[B3LYP] triclinic Ba4C2N4Br2ICl in P1, #1: calculated band-gap energy = 5.25 eV